Calculated properties

niobyl phosphate [Imm2] / r2SCAN with independent particles and G0W0's gap, at 315 nm / refractive-index anisotropy Δn at 315 nm (when below the direct energy gap) 0.135 / refractive index n at 315 nm (below the direct band gap) 2.04